Computed values

We ran DFT-PBEsol on SrMg5Ge2O (#8) and found that its calculated density is 3.463 g/cm³, its average nearest-neighbor distance ⟨dNN⟩ is 2.324 Å, its lattice parameter along the a axis is 11.21 Å, its b-axis lattice constant is 6.142 Å, its unit cell dimension c is 5.206 Å and its angle between the a and c axes of the conventional cell is 97.62 degrees.